First-principles data

Calculations on carbon as an interstitial impurity at the asymmetric 35.4° Σ27 boundary (1 -4 1)∥(-11 -4 5) of bcc molybdenum (site at rank 1 of 67 in descending stability according to a machine-learned interatomic potential, solute atoms per area 0.79 nm⁻²) with DFT-PBEsol (remark: not checked against measurements; the solute changed the boundary's structure) yield a segregation energy relative to the most stable bulk Mo site (negative = bound) of -2.47 eV.
Calculations on a Ga atom (bonded to 4 O; 3.43 Å from the defect) at an O vacancy (charge 0; the missing O was bonded to 1 In, 1 Ga and 2 Zn; nearest metals Ga at 1.7 Å, Zn at 1.8 Å, Zn at 2.3 Å, In at 2.4 Å and Zn at 3.2 Å) in a-InGaZnO₄ with DFT-r2SCAN (remark: such values missed their lab check; a learned potential made the glass) yield a C_Q (e²qQ/h) of ⁷¹Ga of 7.3 MHz and a η (EFG) of 0.42.
With r²SCAN+rVV10, we obtain for single Mo adatom on a free-standing pristine InSe monolayer (remark: this method missed its lab check; the top is a crossing of two electronic states; the highest hop lies on one face, not in the crossing) an ETS − E_free atom for penetration through the sheet of -0.65 eV and an energy of the penetration transition state referenced to bulk Mo of 5.34 eV.
Calculations on F in place of one Si atom 5.1 Å below the Si-terminated C49-TiSi2(021) surface (axes a < c < b) with RPBE on rescaled rev-vdW-DF2 geometries (remark: the same calculation in rev-vdW-DF2 missed its lab check on pure metals; the real surface would probably be partly covered by its own adatoms) yield a formation energy of substitutional F on the Si site relative to HF(g) − 1/2 H₂(g) and Si(s) of 2.42 eV.
With DFT-r2SCAN, we obtain for Ge (Fd-3m) with As on 0.781% of the Ge sites (3.4×10²⁰ cm⁻³) (periodic array of neutral dopants, at the undoped r2SCAN lattice, no spin-orbit coupling, conduction band edge taken at L) (remark: not checked against measurements) a cell volume times rms matrix element of the dopant potential between conduction states separated by 0.96 Å⁻¹ and lying 0.02 eV from the band edge of 140 eV Å³.
Calculations on the point defect Os_Zr in monoclinic zirconium oxide (space group P2₁/c) (μ_tot(q = +2) = 2 μB, μ_tot(q = +1) = 3 μB) with DD-r²SCAN (remark: a lower electronic state was found; the carrier changes its orbital on the way; such barriers missed their lab check, and real ones can be far lower) yield an Eb (Marcus), electron capture, q = +2 of 1.38 eV.
Calculations on AlMe2Cl adsorbed on bare AlN(10-10) (coverage 1.08 per nm², intact) with r²SCAN+rVV10 (remark: at best metastable, as a reacted form is lower in r2SCAN+rVV10) yield a net Bader charge of the adsorbate of -0.04 e and an adsorbate-induced shift of the vacuum level of -0.22 eV.
Calculations on interstitial O in α-quartz SiO2 (space group P3221) (charge +1, spin 1/2, about C1 symmetry, nucleus: Si with 4 O at 1.58 to 1.77 Å, 2.65 Å from the atom with the most spin) with PBEsol on HSE06 geometries yield a ∫(ρ↑ − ρ↓) dV over the atom's Voronoi cell of -0.003 electrons.
With RPBE//r²SCAN+rVV10, we obtain for the ligand transfer F* + Hacac → acac* + HF, which hands acac to a top Al atom (originally bonded to 3 O and 3 F) on F-terminated α-Al₂O₃(0001) (15.3 F/nm²) (surface unit cell of 1.37 nm²) (remark: r2SCAN+rVV10 missed its lab check on barriers; a higher saddle may lie on the way; a lower path may exist; a surface atom is also pulled from its site; the saddle may be that of another motion) an intrinsic activation energy (relative to the adsorbed reactant) of 1.72 eV, a transition-state energy relative to the separated reactants of 2.02 eV and an energy barrier of the back reaction from the adsorbed products of 0.02 eV.
Calculations on CF₄ on clean Si(100)-p(2×2) with buckled dimers (intact molecule, surface coverage 0.85 nm^-2) with r²SCAN+rVV10 (remark: this method missed its lab check) yield an Ead (negative values indicate attraction to the surface) of -0.21 eV.
With PBEsol on r²SCAN geometries, we obtain for a recoiling As atom in GaAs (space group F-43m) (bonded to 4 Ga, 144-atom cell at 0 K, kicked along [1 0.08 0.09], 55° from pointing at a bonded neighbour, on a line that passes 1.5 Å from the Ga atom 4.5 Å ahead, one trajectory after a recoil of 14.3 eV) (remark: not checked against measurements) a stored defect energy after relaxation of 6.12 eV.
With DFT-r2SCAN, we obtain for off-center N on the Ni site in Ni₂Al₃ (space group P-3m1) (remark: not checked against measurements) a formation energy relative to the most stable N site in the extreme Ni-rich limit, where a native defect has zero formation energy of 0.12 eV, a formation energy relative to the most stable N site in the extreme Al-rich limit, where a native defect has zero formation energy of 0.00 eV and a defect formation energy relative to the lowest-energy N site, with chemical potentials halfway between their extremes of 0.00 eV.
With DFT-PBEsol, we obtain for rock salt AlN with Lu on 16.7% of the cation sites (stress-free, one quasi-random Al40Lu8N48 cell) (remark: the same calculation in r2SCAN+rVV10 missed its lab check) a relative energy with respect to the wurtzite phase of 221.9 meV per formula unit.
With DFT-r2SCAN, we obtain for an O atom (bonded to 1 Ga and 2 Zn at 1.76 to 1.93 Å) in amorphous oxide with a metal composition of In:Ga:Zn = 2:1:1 (defect-free, melt-quenched sample 7) (remark: such values missed their lab check; a learned potential made the glass) a ¹⁷O NMR quadrupolar coupling parameter C_Q of 4.70 MHz and a η (EFG) of 0.78.
Calculations on the gas-phase dissociative electron attachment e⁻ + PO(OMe)2 → P(OMe)2⁻ + O with CCSD(T)//ωB97X-D3(BJ) (remark: not checked against measurements) yield a 0 K thermochemical limit for the reaction of 4.77 eV.
Calculations on a Si atom (in C3H7Cl2Si; bonded to C and 2 Cl, and to 2 O of the surface) of the adsorbed product of the step O-H* + Si(nPr)Cl3 → O-Si(nPr)Cl2* + HCl on (-111)-oriented monoclinic HfO₂ after surface hydroxylation (2.3 × 10¹⁴ terminal and 2.3 × 10¹⁴ bridging OH groups/cm²) (adsorbed at a surface density of 0.76 × 10¹⁴ per cm²) with PBEsol ΔSCF on r²SCAN+rVV10 geometries (remark: its lab check passed, but had no case like this; the product may have lower forms) yield a Si 2p3/2 binding energy (referenced to the vacuum level of the adsorbate-free surface, calibrated to one measured line) of 106.73 eV.